Computed values

Compound, System, Theory, Remark, "dE_m/dε for in-plane biaxial strain, (001) plane (ε > 0 in tension) [meV/%]", "Lowest (signed) strain coefficient of the migration energy among orientations, under uniaxial tension along [100] [meV/%]", "Upper limit over orientations of the slope of hopping barrier versus tensile strain, uniaxial loading along [100] [meV/%]"
rhombohedral perovskite LaAlO₃, "iron diffusing interstitially, path: the lowest for long-range travel along one line, charge +3", PBEsol, "rough, as the host's stress is far from linear; a rival form or path lies close; the supercell may bias an open shell's anisotropy; not checked against measurements", -190, -287, 179